Simulation summary

1. amorphous SiO2 with 4.1 OH per nm², bis(acetylacetonato)dicarbonylruthenium adsorbed, 1.45 nm² cell: transition-state theory on HSE06-D3(BJ)//r2SCAN+rVV10 (remark: not checked against measurements; one patch of a glass that a learned potential made; the slab has a lower form) Arrhenius activation energy of molecular desorption at 250 °C 1.29 eV, base-10 logarithm of the rate constant for desorption of the intact molecule in s⁻¹ at 150 °C 5.1, base-10 logarithm of the rate constant for desorption of the intact molecule in s⁻¹ at 250 °C 8.1, base-10 logarithm of the rate constant for desorption of the intact molecule in s⁻¹ at 350 °C 10.0, base-10 logarithm of the rate constant for desorption of the intact molecule in s⁻¹ at 450 °C 11.5
2. beta-Si3N4 (P63/m, no. 176), P replacing Si paired with C replacing Si (P_Si–C_Si), charge 0, spin 1/2, about C1 symmetry, nucleus: N with 1 P at 1.54 Å and 1 Si at 1.66 Å, 2.51 Å from the atom with the most spin: r2SCAN on HSE06 geometries C_Q(¹⁴N) 2.12 MHz, Voronoi spin population of the atom 0.026 electrons